[r2SCAN meta-GGA] KNa2SbS4 (I-42m), (001) surface, 11.7 Å film: E_surf = 0.22 J m-2